Calculated properties

Compound  Space group  Case  Functional  Remark  Average DOS within approximately ±0.2 eV of the Fermi level [states/eV per atom]
CrSi₂ (chromium silicide)  I4/mmm  (110) face, 8.7 Å film  r2SCAN meta-GGA  doubtful  0.630
RhGe (rhodium germanide)  -  slab cut parallel to the (100) plane, about 9 Å thick  DFT (PBEsol)  -  0.677
BeSiCTe  R3m  ultrathin sheet, 1 layer  DFT-LDA  -  0.194
MoReS₄ (molybdenum rhenium sulfide)  Pm  ultrathin sheet, 3 layers  WC  -  0.472